Computed values

ordered MoS1.25Se0.75 (Cm, No. 8), -3.6% biaxial strain in the (100) plane, other dimensions held by vdW-DF2 -> harmonic average of the effective mass of holes over crystal directions 1.155 m₀, E_strain 37.58 meV per atom, average in-plane stress (tensile positive) -8.323 GPa
Mg6CdZnO8 (P4/mmm) by GLLB-SC -> harmonic average of the effective mass of holes over crystal directions 0.660 m₀
ScBPAs (R3m, No. 160) by PBEsol (remark: doubtful: the gap is so narrow that the bands may be inverted) -> harmonic average of the effective mass of holes over crystal directions 0.550 m₀
ordered Cs0.5Na0.5F (R-3m, No. 166), +1.5% biaxial strain in the (0001) plane by revPBE (remark: doubtful) -> harmonic average of the effective mass of holes over crystal directions 3.247 m₀
BaSrZrSnO6 (F-43m, No. 216) by r2SCAN (remark: doubtful) -> harmonic average of the effective mass of holes over crystal directions 1.228 m₀
ordered Se1.5S5.5As (P-1, No. 2), +1.6% uniaxial strain along [001] by PBE+D3 -> harmonic average of the effective mass of holes over crystal directions 1.394 m₀
MgHfTiO5 (Amm2, No. 38) by PBEsol -> harmonic average of the effective mass of holes over crystal directions 3.008 m₀
Ba2ScTaO6 (P4/mmm, No. 123) by PBE (remark: doubtful) -> harmonic average of the effective mass of holes over crystal directions 1.624 m₀